Calculated properties

1. NbSiC$_2$ (P6$_3$mc, #186): r2SCAN+rVV10 DOS near E$_F$ (about ±0.2 eV) 0.385 states/eV per atom
2. TaWO$_4$ (Cmmm, #65): PBEsol DOS near E$_F$ (about ±0.2 eV) 0.423 states/eV per atom
3. SrSi$_2$ (R$\bar{3}$m, #166): PBE DOS near E$_F$ (about ±0.2 eV) 0.211 states/eV per atom, ⟨v$_F$⟩ 4.513 10⁵ m/s
4. ZrVSi(100) slab (P4/nmm, #129), 3.7 Å thick: PBE DOS near E$_F$ (about ±0.2 eV) 1.337 states/eV per atom
5. Hf$_2$TaS$_5$Se (Cm, #8), two-dimensional crystal, 2L: r²SCAN DOS near E$_F$ (about ±0.2 eV) 0.287 states/eV per atom
6. Si$_2$CGe(100) slab (Pmn2$_1$, #31), 5.2 Å thick: WC DOS near E$_F$ (about ±0.2 eV) 0.452 states/eV per atom
7. Mo3Al (Immm): LDA DOS near E$_F$ (about ±0.2 eV) 0.777 states/eV per atom, ⟨v$_F$⟩ 3.662 10⁵ m/s
8. NiCu$_3$(110) slab (Pmmm, #47), 4.2 Å thick: PBE (remark: doubtful) DOS near E$_F$ (about ±0.2 eV) 0.721 states/eV per atom
9. Li$_2$Ga(010) slab (Cmcm, #63), 4.7 Å thick: PBEsol DOS near E$_F$ (about ±0.2 eV) 0.514 states/eV per atom
10. WMo(010) slab (Cmmm, #65), 4.5 Å thick: PBE (remark: doubtful) DOS near E$_F$ (about ±0.2 eV) 1.037 states/eV per atom
11. face-centered cubic Li(001) slab, 4.3 Å thick: PBEsol DOS near E$_F$ (about ±0.2 eV) 0.617 states/eV per atom
12. LaAuAl$_3$(100) slab (I4mm, #107), 6.5 Å thick: PBE DOS near E$_F$ (about ±0.2 eV) 0.599 states/eV per atom